(NH4)2VF5 [Pnma] was studied in r2SCAN+U+rVV10, where its ⟨μ_spin(V)⟩ including induced moments equals 2 μB.
ReLi5O5 [C2/m, monoclinic] was studied in DFT-r2SCAN (remark: With all its spins parallel, the crystal lies 49 meV per spin above this order in r2SCAN, which is far less than in the model. So its spins don't follow the model, and none of these values can be relied on), where its ⟨μ_spin(Re)⟩ including induced moments equals 1.52 μB.
Within DFT-r2SCAN, RuLaBa2O6 [R-3, rhombohedral] is found to have a ⟨μ_spin(Ru)⟩ including induced moments of 2.92 μB.
Within r2SCAN+U, NiBa2F6 [I4/mmm, tetragonal] is found to have a ⟨μ_spin(Ni)⟩ including induced moments of 2 μB.
AuMnAg2Cl8 [P-1, triclinic] was studied in r2SCAN+U, where its ⟨μ_spin(Mn)⟩ including induced moments equals 4 μB.
Pt3PdRu2 [P4/mmm, tetragonal] was studied in DFT-r2SCAN, where its ⟨μ_spin(Ru)⟩ including induced moments equals 0.84 μB.
Within r2SCAN+rVV10, osmium oxypentafluoride [Pnma, orthorhombic] is found to have a ⟨μ_spin(Os)⟩ including induced moments of 1 μB.
CrKSe2 [R-3m, rhombohedral] was studied in DFT-r2SCAN, where its ⟨μ_spin(Cr)⟩ including induced moments equals 3 μB.
2H-tantalum(IV) sulfide was studied in DFT-r2SCAN, where its ⟨μ_spin(Ta)⟩ including induced moments equals 1.09 μB.
MgVO3 [Cmcm] was studied in r2SCAN+U, where its ⟨μ_spin(V)⟩ including induced moments equals 1 μB.
kagome potassium vanadium antimonide was studied in DFT-r2SCAN, where its ⟨μ_spin(V)⟩ including induced moments equals 0.80 μB.
Within DFT-r2SCAN, VPd3Se4 [P-43m, cubic] is found to have a ⟨μ_spin(V)⟩ including induced moments of 0.86 μB.
CaMg2MnS4 [I4/mmm] was studied in DFT-r2SCAN, where its ⟨μ_spin(Mn)⟩ including induced moments equals 4.91 μB.
ZnCo4Ta [F-43m, cubic] was studied in DFT-r2SCAN, where its ⟨μ_spin(Co)⟩ including induced moments equals 1.3 μB.
inverse spinel nickel indium sulfide [Imma, orthorhombic] was studied in DFT-r2SCAN, where its ⟨μ_spin(Ni)⟩ including induced moments equals 1.91 μB.
Cr3Na3GeSe8 [R-3m, rhombohedral] was studied in DFT-r2SCAN, where its ⟨μ_spin(Cr)⟩ including induced moments equals 3 μB.